Computed values

[r²SCAN] Cu3Mo4Te8Br3 (R3, rhombohedral): formation energy per atom = -0.29 eV/atom